DFT-r2SCAN gives a (0001) film of TiZn3 (about 8 Å thick) a N(E) within ~0.2 eV of E_F of 0.787 states/eV per atom. r2SCAN+D3(BJ)-ATM gives Ga₄Al₁₁GeSb₁₆ in C2 a calculated widest gap in the density of states around E_F of 0.575 eV and a calculated energy separation between the highest filled and lowest empty states of 0.000 eV. DFT-HSE06 predicts that the Sr₃Cu₂Ge₃ (001) surface in Cmcm (7.9 Å slab) (remark: doubtful: it includes the strain energy of another functional's geometry) has a surface formation energy of 1.0 J m-2. DFT-r2SCAN gives IrFe₃Ru₅ in Imm2 (remark: doubtful) a mixing enthalpy with respect to I4/mmm IrRu₈ and I4/mmm IrFe₈ of 37.56 meV per atom. DFT (LDA) predicts that ScZr₂Zn₅ in I4/mmm has a N(E) within ~0.2 eV of E_F of 0.505 states/eV per atom. DFT-PBEsol predicts that V₂NiPt₃Si₆ in Fmm2 has a N(E) within ~0.4 eV of E_F of 0.638 states/eV per atom, a spin polarisation near the Fermi level of 40.07 %, a largest atomic spin magnetic moment of 0.622 Bohr magnetons and a mixing enthalpy with respect to P-4m2 VNi₂Si₃ and P-4m2 VPt₂Si₃ of 9.287 meV per atom. DFT-r2SCAN predicts that CuZrF6 in C2/m (remark: doubtful) has a hole effective mass (harmonic mean over directions) of 2.360 m_e. DFT-HSE06 predicts that BaSr₂Fe₃O₉ in P-3m1 has a calculated E_g of 0.0 eV. DFT-PBEsol gives In₃GaAl₃N₇ in Cm an average electron effective mass of 0.15 m_e. DFT-PBEsol gives the Pb₂SnSSe₂ (100) surface in Imm2 (8.4 Å slab) a surface formation energy of 0.3 J m-2. DFT-PBEsol gives neutral tellurium on the indium site (6-fold site) in a sheet of BiIn₃Te₆ (40-site supercell) (remark: doubtful) a work function Φ of 4.3 eV. LAK gives a neutral Sc-on-In antisite in Sc3In2Al in P4/mmm (24-atom cell, from the pure elements) (remark: doubtful: it includes the strain energy of another functional's geometry) a formation energy of 0.9 eV. r2SCAN+rVV10 predicts that a sheet of ScBi₂SbTe₆ in Pm (layer number N = 1) (remark: doubtful) has an electron affinity of 4.4 eV. HSE06+D3 gives HfPt₂S₂Se₄ in C2/m an atomic volume of 22 Å3/atom. DFT-r2SCAN predicts that a neutral Fe vacancy in Sr3Fe2SnO9 in P-3 (45-atom cell) has a mean radial displacement of the defect's first coordination shell (positive outward) of 0.201 Å and a largest displacement of a host atom of 0.268 Å. DFT-r2SCAN predicts that neutral zinc on the copper site in RuCuZn₂ in C2/m (36-site supercell) has a mean radial displacement of the defect's first coordination shell (positive outward) of 0.019 Å and a largest displacement of a host atom of 0.037 Å.